DFT results

[DD-RSH-CAM] ordered In₀.₂₅Al₀.₇₅P (#215), point defect W_Al, an ordered alloy (remark: a charge may not be stable): highest stable charge = 2 e